| Compound | Theory | Result |
|---|---|---|
| H\|Ge2\|CN with 14.5×10¹² holes per cm² | Our DFT code (LDA, charged gate) | Stark contribution to the band-gap shift -28 meV |
| H\|Si2\|Cl at −1% strain with 15×10¹² holes per cm² | VASP (PBE, rigid bands) | Stark contribution to the band-gap shift -29 meV; applied gate bias -1.19 V; capacitive equivalent thickness 1.69 nm |
| CN\|Ge1Si1Ge1\|NC at −3% strain with 8.3×10¹² electrons per cm² | Our DFT code (LDA, rigid bands) | Stark contribution to the band-gap shift -27 meV; capacitive equivalent thickness 1.81 nm |
| Br\|Ge1Si1\|CH3 at −1% strain with 19×10¹² electrons per cm² | Our DFT code (LDA, rigid bands) | Stark contribution to the band-gap shift 59 meV; capacitive equivalent thickness 1.40 nm |
| H\|Ge2Si2\|CN with 14.5×10¹² holes per cm² | r2SCAN | Stark contribution to the band-gap shift 118 meV |
| thin H–Si$_{1}$Ge$_{1}$Si$_{2}$–H layer carrying 2.2×10¹³ excess electrons per square centimeter under 2.5% compression | VASP (PBE, rigid bands) | Stark contribution to the band-gap shift 58 meV; applied gate bias 2.80 V; capacitive equivalent thickness 1.73 nm |
| CN\|Si1Ge1Si1\|F at +0.5% strain with 4×10¹² electrons per cm² | VASP (PBE, rigid bands) | Stark contribution to the band-gap shift 6 meV; applied gate bias -2.76 V; capacitive equivalent thickness 2.09 nm |
| H\|Si4\|CH3 with 12×10¹² electrons per cm² | VASP (PBE, rigid bands) | Stark contribution to the band-gap shift -46 meV; applied gate bias 1.79 V; capacitive equivalent thickness 1.78 nm |
| H\|Ge1Si1\|H at −2% strain with 5×10¹² electrons per cm² | Our DFT code (LDA, rigid bands) | Stark contribution to the band-gap shift 52 meV |
| Cl\|Si1Ge2Si2\|F at +2% strain with 3.7×10¹² electrons per cm² | r2SCAN | Stark contribution to the band-gap shift 18 meV; applied gate bias -0.0442 V; capacitive equivalent thickness 1.94 nm |
| H\|Si2\|H at +0.18% strain with 21×10¹² holes per cm² | VASP (PBE, rigid bands) | Stark contribution to the band-gap shift -6 meV; applied gate bias -1.94 V; capacitive equivalent thickness 1.69 nm |
| H\|Ge2Si1\|H at −2.5% strain with 6×10¹² electrons per cm² | Our DFT code (LDA, rigid bands) | Stark contribution to the band-gap shift 68 meV; applied gate bias 1.45 V; capacitive equivalent thickness 1.75 nm |
| CH$_{3}$/Si$_{6}$/CN channel (strain +2%, 2E13 electrons/cm²) | Our DFT code (LDA, rigid bands) | Stark contribution to the band-gap shift -94 meV; applied gate bias 2.80 V; capacitive equivalent thickness 1.81 nm |
| electron-doped Br/Si$_{3}$/H slab (ε = +1.5%, n$_{s}$ = 1.6×10¹³ cm⁻²) | VASP (PBE, rigid bands) | Stark contribution to the band-gap shift 36 meV; capacitive equivalent thickness 1.47 nm |
| Cl\|Si2\|H at +2% strain with 20×10¹² electrons per cm² | VASP (PBE, rigid bands) | Stark contribution to the band-gap shift 21 meV |
| H/Ge$_{4}$/H (holes, p$_{s}$ = 2.1×10¹³ cm⁻²) | r2SCAN | Stark contribution to the band-gap shift -35 meV; applied gate bias -1.61 V |